r2SCAN predicts that a Cd vacancy (V_Cd) in CdTe (charge -2, atom: Te with 3 Cd at 2.78 Å, 2.6 Å from the defect) has a ground-state q_Bader(Te) of -0.52 e and a Bader charge difference Δq of Te (defective minus pristine crystal) of 0.08 e.